According to r2SCAN+rVV10, Ga2Te5 (space group Cc) has an elastic constant C44 of 11.4 GPa, an elastic constant C55 of 7.0 GPa, an elastic constant C66 of 18.0 GPa, an elastic constant C15 of -0.1 GPa, an elastic constant C25 of 0.0 GPa and an elastic constant C35 of 0.1 GPa.
At the r²SCAN level, K3Lu(PO4)2 (space group P21/m) shows an elastic shear modulus of 34.7 GPa, a modulus of elasticity in tension of 84.9 GPa, a negative ratio of transverse to axial strain of 0.22, a mass density of 3.96 g/cm3, a bulk modulus of 47.3 GPa and an A^U of 1.0.
At the r²SCAN level, Sr2NiSn2 (space group C2/m) shows a real part of the dielectric function at 633 nm of 0.10 and an ε2 at 633 nm of 14.
At the r2SCAN+rVV10 level, Ba4BiAsO (space group I4mm) shows an energy separation between the two highest valence bands of 0.00 eV.
At the r²SCAN level, IrVB3 (space group Cmcm, No. 63) shows an ε2 at 3 eV excluding the intraband (Drude) term of 22 and an ε2 at 5 eV excluding the intraband (Drude) term of 8.8.
According to r²SCAN, Mg3Ca2Sr2 (space group Cmmm, No. 65) has a resistivity × MFP, worst axis of 17.5 ×10⁻¹⁶ Ω m².
At the r2SCAN+U level, Sr4Fe3InO12 (space group Im-3m) shows a zz component of the Sr electric-field-gradient tensor in its principal axis system of 2.11 ×10²¹ V/m², an EFG asymmetry (Sr) of 0.00, a modulus of the strontium nuclear quadrupole coupling e²Qq/h of 15.6 MHz, a highest nuclear quadrupole resonance frequency of strontium of 2.60 MHz, a zz component of the Fe electric-field-gradient tensor in its principal axis system of -5.47 ×10²¹ V/m² and an EFG asymmetry (Fe) of 0.00.
At the HSE level, Al3SrLiN4 (space group P-1, No. 2) shows a computed band gap Eg of 4.09 eV. In the lab, it shows an optical gap of 4.7 eV.
At the r²SCAN level, ordered In0.2Ga0.6Al0.2 (space group C2/m, No. 12) shows a hyperbolic spectral bandwidth Δ(ħω) of 0.00 eV and a mean ε2 over 800–2500 nm (interband only, no Drude term) of 101.
According to r2SCAN+rVV10, C3H10NO5P (space group P21/c, No. 14) has a hole effective mass at 9° from the normal to the bc plane of 7.0 mₑ, a hole effective mass mh* at 9° from [001] of 12 mₑ and an effective mass of holes in the b direction of 16 mₑ.
At the r²SCAN level, Zr5IrZn4 (space group P4/mmm) shows an ε2 at 0.5 eV excluding the intraband (Drude) term of 53, an ε2 at 0.75 eV excluding the intraband (Drude) term of 38, an ε2 at 1 eV excluding the intraband (Drude) term of 34, an ε2 at 1.25 eV excluding the intraband (Drude) term of 26, an ε2 at 1.5 eV excluding the intraband (Drude) term of 27 and an ε2 at 2 eV excluding the intraband (Drude) term of 26.
At the r²SCAN level, Fe2Mn7Zr3 (space group R-3m, No. 166) shows a distance between the nearest manganese and iron atoms of 2.46 Å, a shortest Mn–Mn bond length of 2.51 Å, a distance between the nearest zirconium and iron atoms of 2.93 Å and a distance between the nearest zirconium and manganese atoms of 2.98 Å.
According to r2SCAN+rVV10, C8H6BrCl3O (space group P-1, No. 2) has a Br 4p PDOS per atom integrated over occupied states of 5.1, a band center ε_4p − E_VBM of occupied Br states of -1.77 eV, a Cl 3p PDOS per atom integrated over occupied states of 5.0 and a band center ε_3p − E_VBM of occupied Cl states of -3.07 eV.
According to r²SCAN, Sc5SiSe5 (space group C2/m, No. 12) has an avg. Bader vol. (Sc) of 11.1 Å^3, an avg. Bader vol. (Si) of 30.2 Å^3 and an avg. Bader vol. (Se) of 31.3 Å^3.
According to r2SCAN+rVV10, Bi3Zn2Sr2 (space group Cmcm, No. 63) has a computed band gap including spin-orbit coupling of 0.00 eV.
At the r2SCAN+rVV10 level, C16H32N2O9 (space group C2, No. 5) shows a me* of 3.10 mₑ.
According to r2SCAN+rVV10, Pt3NiTe8 (space group C2/m, No. 12) has a volume magnetization μ0M of 0.029 T and a spin polarization P at the Fermi energy of 29 %.
According to r2SCAN+rVV10, InSb2Te (space group C2/m, No. 12) has a N(EF) with SOC of 0.37 per eV per atom.
According to r²SCAN, FeV3Hf2 (space group P63/mmc, No. 194) has a modulus of the vanadium nuclear quadrupole coupling e²Qq/h of 1.60 MHz, a highest nuclear quadrupole resonance frequency of vanadium of 0.340 MHz, a zz component of the Fe electric-field-gradient tensor in its principal axis system of 0.47 ×10²¹ V/m² and an EFG asymmetry (Fe) of 0.55.
According to r²SCAN, the 99Ru Mössbauer parameters of AlRu5W2B2 (space group P4/mbm, No. 127) has a site-averaged isomer shift δIS (rel. to Ru metal) of -0.18 mm/s.
According to r2SCAN+rVV10, U3Pb2Se8 (space group C2/m, No. 12) has an avg. Bader vol. (Pb) of 28.2 Å^3, an avg. Bader vol. (U) of 20.9 Å^3 and an avg. Bader vol. (Se) of 36.8 Å^3.
At the r²SCAN level, Hf2ZrCo4As4 (space group Pm) shows a plasma frequency of 1.08 eV, a root mean square (RMS) electron velocity on the Fermi surface of 1.53 ×10⁵ m/s, a resistivity–mean free path product (ρλ) of 67.0 ×10⁻¹⁶ Ω m², a ħω_p,min of 0.64 eV, a plasma frequency along the direction where it is highest of 1.31 eV and a figure of merit ρλ along the optimal transport axis of 49.3 ×10⁻¹⁶ Ω m².
According to GW (G₀W₀@r2SCAN), Ti2BaO5 (space group C2/m, No. 12) has a Z_VBM of 0.73 and a renormalisation factor Z at the conduction-band minimum of 0.75.
At the r2SCAN+rVV10 level, Rb2GeP2 (space group Ibam, No. 72) shows an avg. Bader vol. (Rb) of 30.0 Å^3, an avg. Bader vol. (Ge) of 15.9 Å^3 and an avg. Bader vol. (P) of 38.0 Å^3.
According to r²SCAN, CuAsOSe (space group P21, No. 4) has a Cu 3d PDOS per atom integrated over occupied states of 9.8, a band center ε_3d − E_VBM of occupied Cu states of -2.32 eV, an As 4s PDOS per atom integrated over occupied states of 1.6, a band center ε_4s − E_VBM of occupied As states of -9.58 eV, an As 4p PDOS per atom integrated over occupied states of 1.9 and a band center ε_4p − E_VBM of occupied As states of -5.01 eV.
According to r2SCAN+rVV10, BiCaSr2N (space group P4/mmm, No. 123) has a B/G of 1.19, a longitudinal wave speed cL of 4.51 km s⁻¹, a transverse elastic wave velocity vt of 2.84 km s⁻¹, an average sound velocity of 3.13 km s⁻¹, a Debye temperature of 313 K and a κL,min of 0.64 W/mK.
At the r2SCAN+rVV10 level, NpTlRbSe3 (space group P21/m, No. 11) shows a me*[010] of 5.9 mₑ.
At the r2SCAN+rVV10 level, InCu3Te4 (space group P-4m2, No. 115) shows a zz component of the In electric-field-gradient tensor in its principal axis system of -2.97 ×10²¹ V/m², an EFG asymmetry (In) of 0.00, a modulus of the indium nuclear quadrupole coupling e²Qq/h of 55.5 MHz and a highest nuclear quadrupole resonance frequency of indium of 9.24 MHz.
At the r²SCAN level, Ti5B2Te (space group I4/mcm, No. 140) shows an avg. Bader charge (Ti) of 1.12 e, an avg. Bader charge (B) of -1.85 e and an avg. Bader charge (Te) of -1.90 e.
According to r²SCAN, Sn3In (space group P-6m2, No. 187) has an In 5s partial density of states at the Fermi level per eV per In atom of 0.14, an In 5p partial density of states at the Fermi level per eV per In atom of 0.31, a Sn 5s partial density of states at the Fermi level per eV per Sn atom of 0.087 and a Sn 5p partial density of states at the Fermi level per eV per Sn atom of 0.46.
According to r²SCAN, Ba2Ag12Al5 (space group R-3m) has a hyperbolic spectral bandwidth Δ(ħω) of 0.00 eV and a mean ε2 over 800–2500 nm (interband only, no Drude term) of 56.
At the r2SCAN+rVV10 level, C9H10BrIO (space group P-1) shows an electron DOS mass mde of 9.9 mₑ, an effective density of states at the conduction band edge at 300 K of 7.8e+20 cm⁻³, a gap to the next-higher conduction band of 0.24 eV, an effective mass of a hole (m*h) of 5.3 mₑ, a valence band DOS mass of 6.0 mₑ and an effective valence band density of states (300 K) of 3.7e+20 cm⁻³.